[r2SCAN+U] monoclinic CsF3Fe (space group C2/c): compression modulus = 57 GPa
[HSE06+D3] monoclinic HgSe2Te (space group P21): calculated energy gap = 1.53 eV
[ensemble Monte Carlo (on r2SCAN's valleys corrected by HSE06, with an input set by hand)] monoclinic Cd2MgTe3 (space group Cc), bands: hse06, direction: fastest, kelvin: 300, field: 100, length: 50, height: 0.42 (remark: with an input chosen by hand): maximum electron drift velocity = 1.20 10⁷ cm/s, field required for 90% of maximum electron velocity = 15 kV/cm, field E_peak of maximum electron drift velocity = 20 kV/cm, drop in electron drift velocity from its peak to its value at twice the peak field = 33 %, electron drift velocity under an applied field of 100 kV/cm = 0.57 10⁷ cm/s, electron ⟨E⟩ at 100 kV/cm = 0.555 eV
[r2SCAN+rVV10] monoclinic Ag2CsNaTe2 (space group C2/m): shear modulus μ = 9 GPa, modulus of elasticity = 24 GPa
[HSE06 hybrid DFT] tetragonal CrFeO6Te (space group P42nm): calculated direct gap Eg^dir = 2.82 eV, calculated band-gap energy (incl. SOC) = 2.82 eV
[r2SCAN+rVV10] monoclinic Ag2Ga2SeTe3 (space group C2): r2SCAN-BTE phonon thermal conductivity at 300 K, maximised over all directions = 1.11 W/m·K
[r2SCAN meta-GGA] tetragonal Hf4N4Sc (space group I4/m): volume per atom = 12.9 Å³ per atom
[phonons alone in r2SCAN, at 300 K] tetragonal N3YZr2 (space group I4/mmm): electron mean free path λ at 300 K (r2SCAN) = 5.2 nm